Computed values

Within HSE06 (partly with r2SCAN force constants) + T-matrix and Boltzmann transport, Ag on C's site in 4H-SiC [P63mc] (4H polytype, hexagonal (h) C site, charge +3, no free-carrier scattering, 1e20 defects/cm³) (remark: the same calculation in r2SCAN missed its lab check on dopants that give free carriers; the defect's scattering is probably a little low; from a small supercell, whose images affect the defect strongly) is found to have a mean phonon-defect scattering rate from the force-constant change alone (2 THz) of 3.7 ns⁻¹, a mean phonon-defect scattering rate from the force-constant change alone (3 THz) of 450 ns⁻¹, a mean phonon-defect scattering rate from the force-constant change alone (4 THz) of 130 ns⁻¹, a mean phonon-defect scattering rate from the force-constant change alone (6 THz) of 32 ns⁻¹, a mean phonon-defect scattering rate from the force-constant change alone (8 THz) of 110 ns⁻¹ and a mean phonon-defect scattering rate from the force-constant change alone (12 THz) of 120 ns⁻¹.